DFT results

According to rSCAN, tetragonal HfZnAl2 (space group I4/mmm) (on the lattice of TaZnAl2) has a density of states N(E) averaged over approximately E_F ± 0.2 eV of 0.578 states/eV per atom and a Fermi-surface average of v_F of 5.286 10⁵ m/s.
According to r2SCAN, Ca2YS3 (space group P-3m1) has a density of states N(E) averaged over approximately E_F ± 0.2 eV of 0.220 states/eV per atom.
According to HSE06, rhombohedral In2NAs (space group R3m) has a density of states N(E) averaged over approximately E_F ± 0.2 eV of 0.135 states/eV per atom.
According to HSE03, tetragonal YCu4Zn2 (space group I4/mmm) has a density of states N(E) averaged over approximately E_F ± 0.2 eV of 0.384 states/eV per atom.
According to rVV10, hexagonal WHfS4 (space group P-6m2) (on the lattice of WMoS4) has a density of states N(E) averaged over approximately E_F ± 0.2 eV of 0.165 states/eV per atom.
According to vdW-DF2, Hf4SiC2As (space group P-6m2) has a density of states N(E) averaged over approximately E_F ± 0.2 eV of 0.412 states/eV per atom.
According to HSE06, trigonal Sc3PtZn2 (space group P-3m1) has a density of states N(E) averaged over approximately E_F ± 0.2 eV of 0.497 states/eV per atom.
According to TM, tetragonal ScRh2NiB (space group P4/mmm) (-3% biaxial strain in the (110) plane) has a density of states N(E) averaged over approximately E_F ± 0.2 eV of 0.062 states/eV per atom and an average in-plane stress (σ_xx + σ_yy)/2 (tensile > 0) of -11.35 GPa.
According to r2SCAN+SOC, Mg4Zn2In (space group R-3m) has a density of states N(E) averaged over approximately E_F ± 0.2 eV of 0.359 states/eV per atom.
At the r2SCAN level, TiCu3 (space group P63/mmc) (on the lattice of TiRh3) shows a density of states N(E) averaged over approximately E_F ± 0.2 eV of 0.981 states/eV per atom.
According to PBEsol, epsilon-NiIn (space group P6/mmm) has a density of states N(E) averaged over approximately E_F ± 0.2 eV of 0.515 states/eV per atom, a direction-averaged ω_p of 5.104 eV, an ab-plane unscreened plasma frequency of 3.009 eV, a c-axis unscreened plasma energy of 7.750 eV, a direction-averaged resistivity scaling figure of merit (ρ_0λ) of 12.98 10⁻¹⁶ Ω m² and a resistivity–mean free path product in the basal plane of 30.57 10⁻¹⁶ Ω m².
According to MS2, rhombohedral ZrNbC2 (space group R3m) has a density of states N(E) averaged over approximately E_F ± 0.2 eV of 0.529 states/eV per atom and a Fermi-surface average of v_F of 2.919 10⁵ m/s.